With ωB97M-V/C-PCM//B3LYP-D4, we obtain for the aqueous cleavage of the Si-O bond of Si(OH)3-OB(OH)2 (a cluster model of borosilicate glass) by water (helped by H3PO4) (3 further explicit waters, etchant at 1 mol/L, associative path) (remark: this method missed its lab check) a Gibbs free energy of the reactant complex relative to the separated reactants at 25 °C of 20.1 kJ mol⁻¹, a ΔG‡(TS1) vs. separated reactants (Si–O formation, 25 °C) of 67.4 kJ mol⁻¹, a ΔG(INT1, adduct) at 25 °C relative to separated reactants of 55.0 kJ mol⁻¹, a Gibbs free energy change from the isolated reactants to the second transition state (involving 2 H transfers) at 25 °C of 72.6 kJ mol⁻¹, a Gibbs energy ΔG of the 2nd intermediate (addition complex) relative to the infinitely separated reactants at 25 °C of 68.8 kJ mol⁻¹ and a free energy of the third transition state (Si-O bond breaking with hydrogen transfer) with respect to the isolated reactants at 25 °C of 70.8 kJ mol⁻¹. Calculations on an N vacancy near the interface of Si₃N₄ on polar GaN surfaces (interface 2 between GaN (N face, (0001̄)) and amorphous Si₃N₄, 5.3 Å into the Si₃N₄, 3 Si nearest neighbours) with TASK (remark: one site in one model; the glass itself may hold the carrier; the same calculation in HSE06 missed its lab check) yield a thermodynamic charge-state transition energy (0/-1) from the valence band top of GaN of 2.31 eV. With r2SCAN, we obtain for an O atom (bonded to 1 In and 2 Zn at 1.87 to 2.03 Å) in amorphous In-Ga-Zn-O (In:Ga:Zn = 4:2:3) (quenched sample no. 3, free of defects) (remark: such values missed their lab check; a learned potential made the glass; the sign means little, as η is near 1) a ¹⁷O quadrupolar coupling constant C_Q of 5.43 MHz and an asymmetry parameter of the nuclear quadrupole interaction of 0.90. Calculations on substitutional defect Ge_Ga in an unsupported GaSe sheet one monolayer thick with HSE06 (remark: such sites, shapes and spins missed their lab check) yield a total magnetic moment (spin only) in charge state -1 of 0.0 Bohr magnetons, a nearest-neighbor Ge–Se distance in charge state -1 of 2.53 Å and a QB(Ge) at q = -1 of 0.50 e.